At the rev-vdW-DF2 level, an adlayer of Me-amd on Si-terminated IrSi(011) (axes b < a < c) (1.57 nm² cell, Me-amd: N,N'-dimethylacetamidinate) (remark: a forced packing, past saturation) shows a work function (4.4 per nm²) of 2.58 eV, a mean Bader charge per adsorbate (4.4 per nm²) of -0.74 e, a work function (5.1 per nm²) of 2.91 eV and a mean Bader charge per adsorbate (5.1 per nm²) of -0.71 e.
According to rev-vdW-DF2, NH2 overlayer on Rh(211) (slab area 1.07 × 10⁻¹⁴ cm² per cell) (remark: lies above a mixture of thinner and denser layers in rev-vdW-DF2) has a work function (16.9 per nm²) of 3.37 eV and a mean Bader charge per adsorbate (16.9 per nm²) of -0.26 e.
According to rev-vdW-DF2, an adlayer of atomic Co on Si-terminated CoSi2(111) (1.12 nm² cell) (remark: lies above a mixture of thinner and denser layers in rev-vdW-DF2) has a work function (10.8 per nm²) of 4.50 eV and a mean Bader charge per adsorbate (10.8 per nm²) of -0.33 e.
At the rev-vdW-DF2 level, an adlayer of atomic H on Si-terminated Mo3Si(110) (1.35 nm² cell) (remark: lies above a mixture of thinner and denser layers in rev-vdW-DF2) shows a work function (3.0 per nm²) of 4.78 eV, a mean Bader charge per adsorbate (3.0 per nm²) of -0.53 e, a work function (5.9 per nm²) of 4.95 eV, a mean Bader charge per adsorbate (5.9 per nm²) of -0.50 e, a work function (8.9 per nm²) of 4.96 eV and a mean Bader charge per adsorbate (8.9 per nm²) of -0.41 e.
According to rev-vdW-DF2, layer of C adatoms on the (111) surface of Ni (slab area 0.85 × 10⁻¹⁴ cm² per cell) has a work function (1.2 per nm²) of 5.36 eV, a mean Bader charge per adsorbate (1.2 per nm²) of -0.76 e, a work function (4.7 per nm²) of 5.44 eV and a mean Bader charge per adsorbate (4.7 per nm²) of -0.74 e.
At the r2SCAN meta-GGA level, a freestanding 1.06 nm thick membrane with (110) surface orientation, made of cubic IrAl intermetallic [Pm-3m] (5 ML thick) (remark: this method missed its lab check on elements' work functions) shows a work function of 5.11 eV.
According to PBEsol on rescaled r²SCAN geometries, a freestanding 0.75 nm thick membrane with (100) surface orientation, made of cubic RuAl intermetallic [Pm-3m] (5 atomic layers thick, Al-terminated top and bottom, top side covered with 5.6 ordered F adatoms per nm²) (remark: this method missed its lab check on elements' work functions) has a work function (mean of the top and bottom faces) of 4.75 eV.
At the r2SCAN meta-GGA level, a freestanding 0.77 nm thick membrane with (111) surface orientation, made of cubic RhAl intermetallic [Pm-3m] (9-layer slab, Al-terminated on both sides) (remark: this method missed its lab check on elements' work functions) shows a work function of 4.63 eV.
At the r2SCAN meta-GGA level, an unsupported nanowire of diameter 0.84 nm with its axis along [100], made of cubic Ir [Fm-3m] (15-atom repeat unit) (remark: this method missed its lab check on elements' work functions; the relaxation wasn't fully converged; magnetic here, unlike the bulk, perhaps spuriously) shows a work function of 4.93 eV.
According to rev-vdW-DF2, an adlayer of MoCp on Si-terminated hexagonal MoSi2(10-11) (slab area 1.07 × 10⁻¹⁴ cm² per cell) has a work function (0.9 per nm²) of 4.34 eV, a mean Bader charge per adsorbate (0.9 per nm²) of 0.30 e, a work function (1.9 per nm²) of 4.01 eV, a mean Bader charge per adsorbate (1.9 per nm²) of 0.23 e, a work function (2.8 per nm²) of 3.70 eV and a mean Bader charge per adsorbate (2.8 per nm²) of 0.22 e.
At the RPBE//r²SCAN+rVV10 level, Ru(0001) with O preadsorbed in 25% of the hcp hollows (2×2) after an uptake of 4.0 × 10¹⁴ Cl atoms/cm² (periodic surface cell, 1.01 nm² in area) (remark: a rebuilt layer, which a real surface needn't reach; r2SCAN+rVV10 missed its lab check on level shifts) shows a work function of 5.02 eV and a change in work function from the unmodified surface of 0.02 eV.
At the rev-vdW-DF2 level, the Si-terminated RhSi(011) surface (MnP type, axes b < a < c) with adsorbed Cl atoms (slab area 1.58 × 10⁻¹⁴ cm² per cell) shows a work function (0.6 per nm²) of 5.08 eV, a mean Bader charge per adsorbate (0.6 per nm²) of -0.73 e, a work function (2.5 per nm²) of 5.63 eV, a mean Bader charge per adsorbate (2.5 per nm²) of -0.72 e, a work function (3.8 per nm²) of 5.83 eV and a mean Bader charge per adsorbate (3.8 per nm²) of -0.71 e.
According to rev-vdW-DF2, adsorbed C6H6 on the Ru/Si-terminated (110) surface of CsCl-type RuSi (slab area 0.97 × 10⁻¹⁴ cm² per cell) (remark: at best metastable in rev-vdW-DF2; a forced packing, past saturation) has a work function (3.1 per nm²) of 3.90 eV, a mean Bader charge per adsorbate (3.1 per nm²) of -0.26 e, a work function (4.1 per nm²) of 4.00 eV and a mean Bader charge per adsorbate (4.1 per nm²) of -0.69 e.
At the r²SCAN+rVV10 level, epitaxial Re strained to the in-plane lattice of Ta(110) (2-layer film) shows a work function of 4.83 eV, a shortest distance from the first layer to substrate Ta of 2.73 Å, a Bader charge per atom of the first layer of -0.31 e, a magnitude of the top layer's Hirshfeld spin moment per atom of 0.00 μB and a top layer's d-band centre relative to the Fermi level of -0.62 eV.
According to rev-vdW-DF2, an adlayer of TiCp on Si-terminated TiSi(210) (axes b < c < a) (slab area 1.95 × 10⁻¹⁴ cm² per cell) has a work function (3.6 per nm²) of 3.57 eV and a mean Bader charge per adsorbate (3.6 per nm²) of 0.40 e.
At the r²SCAN+rVV10 level, epitaxial Re strained to the in-plane lattice of W(110) (2-layer film) shows a work function of 4.89 eV, a shortest distance from the first layer to substrate W of 2.70 Å, a Bader charge per atom of the first layer of -0.08 e, a magnitude of the top layer's Hirshfeld spin moment per atom of 0.00 μB and a top layer's d-band centre relative to the Fermi level of -0.65 eV.
According to rev-vdW-DF2, CO adlayer on the Al/Co-terminated CoAl(110) surface (slab area 0.91 × 10⁻¹⁴ cm² per cell) has a work function (1.1 per nm²) of 5.23 eV, a mean Bader charge per adsorbate (1.1 per nm²) of -0.33 e, a work function (6.6 per nm²) of 5.87 eV, a mean Bader charge per adsorbate (6.6 per nm²) of -0.31 e, a work function (8.8 per nm²) of 5.98 eV and a mean Bader charge per adsorbate (8.8 per nm²) of -0.30 e.
At the rev-vdW-DF2 level, an adlayer of CH3O on Ni/Si-terminated NiSi(111) (1.16 nm² cell) shows a work function (5.2 per nm²) of 3.89 eV, a mean Bader charge per adsorbate (5.2 per nm²) of -0.81 e, a work function (7.8 per nm²) of 3.40 eV and a mean Bader charge per adsorbate (7.8 per nm²) of -0.81 e.
At the rev-vdW-DF2 level, NH* on Si-terminated PtSi(011) (axis setting b < a < c) (slab area 1.58 × 10⁻¹⁴ cm² per cell) (remark: the surface itself rearranges; lies above a mixture of thinner and denser layers in rev-vdW-DF2; may be far too high, as forms that rebuild the surface were set aside) shows a work function (2.5 per nm²) of 4.80 eV and a mean Bader charge per adsorbate (2.5 per nm²) of -1.20 e.
According to RPBE//r²SCAN+rVV10, initially unpassivated copper (100) surface with chlorine adsorbed to an areal density of 3.9 atoms/nm² (periodic surface cell, 1.01 nm² in area) (remark: r2SCAN+rVV10 missed its lab check on level shifts) has a work function of 4.71 eV and a change in work function from the unmodified surface of 0.37 eV.
At the r²SCAN+rVV10 level, pseudomorphic Cu on Au(111) (3 monolayers) shows a work function of 4.45 eV, a shortest distance from the first layer to substrate Au of 2.64 Å, a Bader charge per atom of the first layer of 0.17 e, a magnitude of the top layer's Hirshfeld spin moment per atom of 0.00 μB and a top layer's d-band centre relative to the Fermi level of -2.13 eV.
According to r²SCAN+rVV10, one Ir atom on free-standing graphene with a single C vacancy, at 6% biaxial tension (where it lands, in a periodic sheet of 71 atoms) has a work function (on the atom's side) of 4.54 eV.
At the PBEsol on rescaled r²SCAN geometries level, an unsupported nanowire of diameter 0.79 nm with its axis along [110], made of cubic Mo [Im-3m] (14-atom repeat unit) (remark: this method missed its lab check on elements' work functions) shows a work function of 3.89 eV.
According to r²SCAN+rVV10, one Zr atom on free-standing graphene with a six-atom hole (one ring) whose 6 rim atoms each carry one H (where it lands, in a periodic sheet of 72 atoms) has a work function (on the atom's side) of 3.57 eV.